First-principles data

In2Ga3As4P [Cm, No. 8] by HSE06 → computed bandgap 0.93 eV
Sc4GaAl3N8 [R3m] by PET-MAD-S 1.6 (machine-learned potential) → compression modulus 231 GPa